Q: What does PET-MAD-S 1.6+D3(BJ) (machine-learned potential) give for GaBP2 [R3m]?
A: The softest optical mode frequency at q = 0 (negative if unstable) is 132.0 cm^-1.

Q: What does LDA give for Cd4Zn2S3Se3 [P3m1]?
A: The electron effective mass m* is 0.08 m_e.

Task: estimate the HSE06 result for Al6PAs4Sb [P3m1].
Answer: cell volume per atom 23.5 Å^3/atom

Q: What does MACE-MPA-0 (machine-learned potential) give for Mg2AgInS4 [I-42m]?
A: The heat of formation is -0.93 eV atom⁻¹.

Q: What does TASK give for Li2SnO3 [Cmmm] (uniaxial [100] strain of +2.4%)?
A: The calculated direct band gap is 4.357 eV.

Q: What does LDA give for CsZnGaF6 [P312]?
A: The electron effective mass m* is 0.55 m_e.

Q: What does MS2 give for NaScS2 [R3m]?
A: The directional harmonic mean hole mass ⟨1/m_h*⟩⁻¹ is 0.555 m_e.

Q: What does r2SCAN give for HfPt2 [I4/mmm]?
A: The ρλ perpendicular to the c-axis is 12.81 10⁻¹⁶ Ω m² and the (ρλ)_c is 12.65 10⁻¹⁶ Ω m².